First-principles data

compound  space group  case  theory  result
FePt2Pd6  C2/m  -  HSE  density of states within about 0.2 eV of the Fermi level 0.490 states/eV per atom; spin polarisation near the Fermi level -52.05 %; largest spin moment on one atom 3.847 μB
As3In5S3  Pmm2  +3.6% biaxial strain in the (010) plane  PBE0  calculated smallest direct gap 1.537 eV
IrS6SnV  Cm  -  PBEsol+DMFT  largest lasting moment of a d shell in the paramagnet 0.198 μB; largest instantaneous moment of a d shell 1.756 μB
PdRuSb  F-43m  -  HSE  bulk modulus 169 GPa
AuPd2Pt  P4/mmm  +1% biaxial strain in the (001) plane  r²SCAN  density of states within about 0.2 eV of the Fermi level 1.414 states/eV per atom; mean Fermi velocity 2.724 10⁵ m/s; mean in-plane stress, positive in tension 1.229 GPa
Al2B4PAs5  Cm  -  GGA-PBEsol  energy of formation -0.03 eV per atom
Co3CuSe4S4  C2/m  -  rVV10  energy of formation -0.30 eV per atom
ordered Sr0.5Ca0.5ZrO3  P4/mmm  -  GGA-PBEsol  energy of formation -3.29 eV per atom